Calculated properties

Calculations on a surface Co atom (bonded to 9 Co, and to C of the adsorbate; level with the adsorbate-free surface's top heavy atom; one of 3 alike) beside reacted SiMe3Cl (split into C2H6Si (on Co), CH3 (on Co) and Cl (on Co)) on clean (0001) surface of cobalt (coverage 1.19 per nm²) with PBEsol ΔSCF on r2SCAN+rVV10 geometries (remark: its lab check passed, but had no case like this; other products may be lower; about the mean of a spin-split line) yield a Co 2p3/2 relative binding energy (substrate line set to zero) of -0.14 eV.